Formula & Space group & Method & Modulus of rigidity [GPa] & Elastic modulus [GPa] \\
\hline
ScZrCo2Si2 & P2_1/m & DFT (r2SCAN) & 92 & 229 \\
LiMnScWO6 & R3 & DFT (r2SCAN) & 79 & 202 \\
Ag2MnTeO6 & P-31c & r2SCAN+U & 17 & 48 \\
Ac2Th2O7 & Fd-3m & r2SCAN+rVV10 & 64 & 166 \\
MgGa2GeN4 & Pmn21 & DFT (r2SCAN) & 102 & 257 \\
Cu6P2Se5S3 & Pm & DFT (r2SCAN) & 34 & 89 \\
Ge2SeS & R3m & r2SCAN+rVV10 & 27 & 66 \\
Sc2HfGe3 & Cmcm & DFT (r2SCAN) & 65 & 163 \\
RbLaSi2Te2O12 & P-3 & r2SCAN+rVV10 & 46 & 119 \\
Y23Fe8SbO48 & P1 & r2SCAN+U & 63 & 165 \\
RbSc3Ti3N7 & R3m & DFT (r2SCAN) & 121 & 301 \\
Ru3Ir & Pm-3m & DFT (r2SCAN) & 231 & 567 \\